First-principles data

Compound & Case & Method & Remark & Result \\
\hline
wet-etch step in which aqueous OH⁻ breaks the Sc-O bond of the Sc₂O₃ cluster model Sc(OH)F(H₂O)-OSc(OH)₂(H₂O) & 3 additional explicit water molecules, 1 M etchant, hydrolysis & PBE0-D3(BJ)/SMD//B3LYP-D4 & this method missed its lab check; the change with temperature is unreliable; the metal has fewer neighbors than in many solids, so may react far more easily than its film; the metal may hold too few waters; ωB97M-V's barriers on metals are below measured ones; forms with a further bridge, which can be much lower, were left out & log10 of the Eyring rate constant per bond (s⁻¹) at 80 °C and 1 M etchant 7.1 \\
wurtzite Ga₀.₇₅Sc₀.₂₅N doped with 16.7% Gd on the cation sites & zero external stress, single Ga₂₈Sc₁₂Gd₈N₄₈ SQS cell, concerted ferroelectric switching via layered hexagonal geometry & r2SCAN & the same calculation in r2SCAN+rVV10 missed its lab check; real films switch at far lower fields & Ec (intrinsic, max. path slope, forward) 17.8 MV/cm; homogeneous-switching coercive field from the path's steepest slope, backward 19.1 MV/cm \\
gaseous TiPhCl3 & name: trichloro(phenyl)titanium & ωB97M-V without VV10//ωB97X-D3(BJ) & not checked against measurements & average static electronic dipole polarizability 22.9 Å3 \\
3L WS₂ (AbA/CaC/AcA) & site letters run upward through the stack, cations lowercase and anions uppercase & r²SCAN+rVV10 & not checked against measurements & E_VBM(Γ) − E_vac (top side) -5.391 eV; VBM weight on layer 1 from the bottom 26 %; VBM weight on layer 2 from the bottom 56 %; VBM weight on layer 3 from the bottom 18 %; CBM energy at 0.53 of the distance from Γ to K, referenced to the top-surface vacuum level -4.012 eV; CBM weight on layer 1 from the bottom 16 % \\
the third transition state in the aqueous cleavage of the Si-N bond of Si(OH)3-N(CH3)2 (a cluster model of SiCN) by water (helped by H3PO4) & 3 further explicit waters, etchant at 1 mol/L, associative path; at this point: Si-N breaks and H transfer & ωB97M-V/SMD//B3LYP-D4 & - & Si–N(leaving group) Wiberg bond index 0.12; IAO charge on the central Si atom 1.92 e; leaving N atom charge (IAO) -0.51 e \\
amorphous Al2O3 with 7.2 OH per nm² & reaction SiCl4 → SiCl3* + Cl*, 1.11 nm² cell & rev-vdW-DF2//r²SCAN+rVV10 & r2SCAN+rVV10 missed its lab check on barriers; a higher saddle may lie on the way; one patch of a glass that a learned potential made; other bonds change too; the slab has a lower form & apparent barrier (transition state vs. separated reactants) -0.47 eV \\
Ge(100)-(2×1) with OH-Ge-Ge-H dimers, all oriented the same way along the row & reaction O-H* + MoO2Cl2 → O-MoO2Cl* + HCl (first ligand exchange), 1.28 nm² simulation cell & transition-state theory on HSE06-D3(BJ)//r²SCAN+rVV10 & r2SCAN+rVV10 missed its lab check on barriers & log₁₀ of the rate of crossing the barrier from the gas, per free site, in s⁻¹, at p = 1 Torr and T = 400 °C 4.4; log₁₀ of the first-order rate constant for reaction from the adsorbed state, in s⁻¹, at 100 °C 4.6; log₁₀ of the first-order rate constant for reaction from the adsorbed state, in s⁻¹, at 200 °C 6.3; log₁₀ of the first-order rate constant for reaction from the adsorbed state, in s⁻¹, at 300 °C 7.5; log₁₀ of the first-order rate constant for reaction from the adsorbed state, in s⁻¹, at 400 °C 8.3 \\
gas-phase dissociative ionization e⁻ + Nb(NMe2)3 → Nb(NMe2)2 + NMe2⁺ + 2 e⁻ & - & PBE0-D3(BJ)//ωB97X-D3(BJ) & not checked against measurements; a ground state's spin is unsure; the ion is taken intact, though it has a lower isomer & thermodynamic threshold (T = 0 K) 11.94 eV \\
CF3 adsorbed on hydroxylated monoclinic ZrO2(-111), with 4.5 bridging OH per nm² & coverage 0.75 per nm², intact & r²SCAN+rVV10 & not checked against measurements; the gap nearly closes, so it's sensitive to the cell and method; a bond of the surface opens & adsorption energy E_ads (negative = exothermic) -1.04 eV \\
Si-terminated Mo₅Si₃(110) with an adlayer of F atoms & periodic surface cell of 1.01 square nanometres & r²SCAN+rVV10//rev-vdW-DF2 & not checked against measurements; the surface itself rearranges; at best metastable in rev-vdW-DF2 & mean energy of formation per adsorbate from F₂(g) at 15.9 per nm² -3.76 eV \\
amorphous In-Ga-Zn oxide (In:Ga:Zn = 1:3:2) & O atom (bonded to 1 In, 1 Ga and 2 Zn; 2.52 Å from the defect) at an O vacancy holding one H (charge -1; as H on metal; the missing O was bonded to 1 In and 2 Ga; nearest metals Ga at 1.5 Å, Ga at 1.7 Å, In at 2.7 Å, Zn at 3.1 Å and In at 3.5 Å) & r2SCAN & not checked against measurements; a learned potential made the glass; metals trap two of the electrons, and in HSE06 such forms are almost never as stable as charge +1; without the cell's charged background, about 0.2 eV higher per unit of positive charge; with the core hole its sign may differ & initial-state O 1s binding energy relative to the average for oxygen in the defect-free film 0.16 eV; initial-state chemical shift of the O 1s XPS binding energy from the same atom's defect-free value -0.41 eV \\
initially clean, siloxane-terminated α-quartz SiO₂(0001) surface after adsorption of 4.9 HBr molecules per nm² & removal of one surface atom as H2O(g), in-plane supercell area: 1.44 nm2 & HSE06//r²SCAN+rVV10 & not checked against measurements; a rebuilt layer, which a real surface needn't reach; an upper bound & ΔE_removal at the most favorable site found, with any ligands drawn from the surface 0.71 eV \\